transition-state theory on ωB97M-V//r2SCAN+rVV10 predicts that the reaction [C2H3O2]* + WF6 → F* + [C2H3O2]WF5 at a full inhibitor layer of acetic acid (bound by AcOH + OH* → C2H3O2* + H2O; 3.4 per nm²) on amorphous SiO$_{2}$ with 4.1 OH/nm² (1.45 nm² supercell, gas pressure 10 Pa) (remark: not checked against measurements; an unconfirmed saddle; one patch of a glass that a learned potential made; the slab has a lower form; with estimated vibrations) has an Arrhenius parameter E$_{a}$ for the rate constant from the adsorbed state at 400 °C of 1.24 eV, a lg(k/s⁻¹) for the reaction starting from the adsorbed state, 400 °C of 1.4, a log10 k$_{r}$ (reverse reaction, k$_{r}$ in s⁻¹) at 400 °C of -1.5 and a log10 of the reactive sticking coefficient at 400 °C of -12.0.

transition-state theory on rev-vdW-DF2//r2SCAN+rVV10 predicts that the reaction [C6H6N]* + Ru(EtCp)2 → EtCp* + [C6H6N]Ru(EtCp)* (Ru(EtCp)2 = bis(ethylcyclopentadienyl)ruthenium) at a full inhibitor layer of aniline (bound by aniline → C6H6N* + ½ H2; 4.5 per nm²), less one molecule per cell, on pristine TiN(100) (1.78 nm² supercell, gas pressure 10 Pa) (remark: not checked against measurements; a lower path may exist; from a constrained structure, not a true saddle; its electronic state is in doubt; with estimated vibrations) has an Arrhenius parameter E$_{a}$ for the rate constant from the adsorbed state at 250 °C of 5.07 eV and a lg(k/s⁻¹) for the reaction starting from the adsorbed state, 250 °C of -35.4.

transition-state theory on rev-vdW-DF2//r2SCAN+rVV10 gives the reaction N-H* + Ru(cymene)(chd) → N-Ru(cymene)(chd·H)* (Ru(cymene)(chd) = (1,3-cyclohexadiene)(p-cymene)ruthenium) on amorphous Si3N4 with 4.3 NH2 and 4.3 NH per nm² (1.16 nm² cell, gas at 10 Pa) (remark: this method missed its lab check on sticking probabilities; a lower path may exist; crowded by its periodic images; its edge-sharing tetrahedra may be unusually reactive; one patch of a glass that a learned potential made; the slab has a lower form) an Arrhenius parameter E$_{a}$ for the rate constant from the adsorbed state at 250 °C of 1.47 eV, a lg(k/s⁻¹) for the reaction starting from the adsorbed state, 250 °C of -0.6, a log10 k$_{r}$ (reverse reaction, k$_{r}$ in s⁻¹) at 250 °C of 7.4 and a log₁₀ of the forward reaction rate per surface site (s⁻¹) at 250 °C, back reaction ignored of -7.3.

transition-state theory on optB88-vdW//r2SCAN+rVV10 gives the reaction [CH3O3S]* + MoCl5 → Cl* + [CH3O3S]MoCl4* at a full inhibitor layer of methanesulfonic acid (bound by MeSO3H → CH3SO3* + ½ H2; 6.1 per nm²) on bare W(110) slab (1.48 nm² supercell, gas pressure 10 Pa) (remark: not checked against measurements; each molecule is taken to wait as the bound ion; from a constrained structure, not a true saddle; the adsorbed precursor is ionized, so this holds only at about one per cell; with estimated vibrations) an Arrhenius parameter E$_{a}$ for the rate constant from the adsorbed state at 400 °C of 4.60 eV and a lg(k/s⁻¹) for the reaction starting from the adsorbed state, 400 °C of -23.1.

transition-state theory on r2SCAN+rVV10 predicts that the reaction O-H* + Hf(OtBu)4 → O-Hf(OtBu)3* + tBuOH (Hf(OtBu)4 = tetrakis(tert-butoxo)hafnium) at a full inhibitor layer of acetic acid (bound by AcOH + OH* → C2H3O2* + H2O; 6.7 per nm²), less one molecule per cell, on amorphous HfO$_{2}$ with 6.7 OH/nm² (1.19 nm² supercell, gas pressure 10 Pa) (remark: not checked against measurements; a higher saddle may lie on the way; a surface atom is drawn up, over an unknown barrier; an unconfirmed saddle; crowded by its periodic images; one patch of a glass that a learned potential made; with estimated vibrations) has an Arrhenius parameter E$_{a}$ for the rate constant from the adsorbed state at 250 °C of 1.29 eV, a log10 of the pre-exponential factor for the reaction from the adsorbed state in s⁻¹ at 250 °C of 13.1 and a lg(k/s⁻¹) for the reaction starting from the adsorbed state, 250 °C of 0.7.

transition-state theory on r2SCAN+rVV10 gives the reaction O-H* + TiCl4 → O-TiCl3* + HCl on amorphous Al2O3 with 7.2 OH per nm² (1.11 nm² cell, gas at 10 Pa) (remark: this method missed its lab check on sticking probabilities; one patch of a glass that a learned potential made; other bonds change too; the slab has a lower form; with estimated vibrations) an Arrhenius parameter E$_{a}$ for the rate constant from the adsorbed state at 250 °C of 0.47 eV, a log10 of the pre-exponential factor for the reaction from the adsorbed state in s⁻¹ at 250 °C of 12.1, a lg(k/s⁻¹) for the reaction starting from the adsorbed state, 250 °C of 7.5, a log10 k$_{r}$ (reverse reaction, k$_{r}$ in s⁻¹) at 250 °C of 9.9 and a log10 of the reactive sticking coefficient at 250 °C of 0.0.

transition-state theory on rev-vdW-DF2//r2SCAN+rVV10 gives the reaction RuCpEt(CO)2 → C9H9O2Ru* + H* (by C-H scission; RuCpEt(CO)2 = dicarbonyl(cyclopentadienyl)(ethyl)ruthenium) at a full inhibitor layer of butanethiol (bound by BuSH → C4H9S* + ½ H2; 5.7 per nm²), less one molecule per cell, on bare Ru(0001) (1.57 nm² cell, gas at 10 Pa) (remark: not checked against measurements; an unconfirmed saddle; with estimated vibrations) an Arrhenius parameter E$_{a}$ for the rate constant from the adsorbed state at 250 °C of 1.39 eV, a lg(k/s⁻¹) for the reaction starting from the adsorbed state, 250 °C of -2.4, a log10 k$_{r}$ (reverse reaction, k$_{r}$ in s⁻¹) at 250 °C of 5.9 and a log10 of the reactive sticking coefficient at 250 °C of -16.3.